Formula; Case; Functional; Lattice constant a [Å]; Mean distance to the nearest neighbour [Å]; Height between the outermost atoms [Å]; Mean distance from Se to its 6 nearest neighbours [Å]
GeSb2SeTe3; atomically thin sheet; GGA-PBEsol; 4.131; 2.914; 10.64; 2.983